Calculated properties

| Formula | Case | Method | Result |
|---|---|---|---|
| gas-phase silylation Sc(Me-amd)3 + SiH4 → Sc(Me-amd)2(SiH3) + HMe-amd | HMe-amd: N,N'-dimethylacetamidine, Me-amd: N,N'-dimethylacetamidinate | ωB97M-V//ωB97X-D3(BJ) | Eckart κ(T) for the highest transition state at T = 100 °C 1; Eckart κ(T) for the highest transition state at T = 200 °C 1; Eckart κ(T) for the highest transition state at T = 300 °C 1; Eckart κ(T) for the highest transition state at T = 400 °C 1 |
| vapor-phase oxidative addition (OA) step IrCl(CO)3 + SiH2Cl2 → Ir(SiH2Cl)Cl2(CO)3 | - | ωB97M-V//ωB97X-D3(BJ) | Eckart κ(T) for the highest transition state at T = 100 °C 1; Eckart κ(T) for the highest transition state at T = 200 °C 1; Eckart κ(T) for the highest transition state at T = 300 °C 1; Eckart κ(T) for the highest transition state at T = 400 °C 1 |
| gas-phase protolysis ScCp2Cl + HCOOH → Sc(HCOO)CpCl + CpH | - | ωB97M-V//ωB97X-D3(BJ) | Eckart κ(T) for the highest transition state at T = 100 °C 1; Eckart κ(T) for the highest transition state at T = 200 °C 1; Eckart κ(T) for the highest transition state at T = 300 °C 1; Eckart κ(T) for the highest transition state at T = 400 °C 1 |
| vapor-phase oxidative addition (OA) step CoH(PF3)3 + NH3 → CoH2(NH2)(PF3)3 | - | ωB97M-V//ωB97X-D3(BJ) | Eckart tunneling factor at the highest transition state (100 °C, quintet path) 1.1; Eckart tunneling factor at the highest transition state (200 °C, quintet path) 1.1; Eckart tunneling factor at the highest transition state (300 °C, quintet path) 1.1; Eckart tunneling factor at the highest transition state (400 °C, quintet path) 1 |